Simulation summary

Al4HfC4 in No. 164
functional: r2SCAN
mean phonon frequency (Hf): 143 cm-1
mean phonon frequency (Al): 369 cm-1
mean phonon frequency (C): 600 cm-1

HfSi2O6 in No. 15
functional: r2SCAN
mean on site force constant (Hf): 444 N/m
mean on site force constant (Si): 741 N/m
mean on site force constant (O): 348 N/m

MnSrSeO6 in No. 149
functional: r²SCAN+U
nearest neighbours (Se–O): 1.80 Å
nearest neighbours (Mn–O): 1.90 Å
nearest neighbours (Sr–O): 2.51 Å

CoCaSi in No. 129
functional: r2SCAN
electron phonon coupling lambda: 0.27
three lowest branches share of lambda: 46 %
superconducting temperature: 0.00 K
superconducting temperature anisotropic: 0.00 K
Sommerfeld coefficient with phonon enhancement: 4.0 mJ/(K² mol of formula units)
states of both spins at Fermi level: 0.44 per eV per atom

AgYBaS3 in No. 63, holes
functional: r²SCAN+SOC
Seebeck coefficient at 600 K (doping 1e+18 per cm³): 637 μV/K
Seebeck coefficient at 600 K (doping 1e+19 per cm³): 441 μV/K
Seebeck coefficient at 600 K (doping 1e+20 per cm³): 257 μV/K
Seebeck coefficient at 600 K (doping 1e+21 per cm³): 113 μV/K

zinc-blende BePo in No. 216
functional: r2SCAN
largest longitudinal e: 0.36 C/m²
largest longitudinal d: 4.2 pC/N
largest shear d: 7.3 pC/N
largest longitudinal g: 47.4 mV m/N
largest thickness coupling k2: 1.4 %
largest shear thickness coupling k2: 2.6 %

TeO2 in No. 62
functional: r²SCAN+rVV10
remark: has imaginary modes
most imaginary phonon frequency: -41 cm-1
highest phonon frequency: 807 cm-1
highest longitudinal phonon frequency at gamma: 807 cm-1

alpha-GaLiO2 in No. 166
functional: r2SCAN
electron Frohlich coupling: 1.89
electron polaron binding: 159 meV
electron polaron mass: 0.61 m_e
mean longitudinal polar phonon: 82 meV